{"formula": "aqueous conversion of [Ni(SO4)(OH)(H2O)4]⁻ (octahedral, triplet, ligand bound by 1 sulfuryl O) to [Ni(SO4)(OH)(H2O)3]⁻ (square pyramidal, triplet, ligand bound by 1 sulfuryl O)", "case": "balanced by liquid water; ligand, in any protonation state: sulfate", "xc": "LC-ωPBE-D3(BJ)/SMD//B3LYP-D4 with no outer waters", "remark": "not checked against measurements", "standard Gibbs energy change at 25 °C [kJ/mol]": 1.2}
{"formula": "COH* → CO* + H* step on the Al-terminated γ-TiAl(110) slab", "xc": "RPBE//rev-vdW-DF2", "activation barrier from the adsorbed reactant [eV]": 0.81}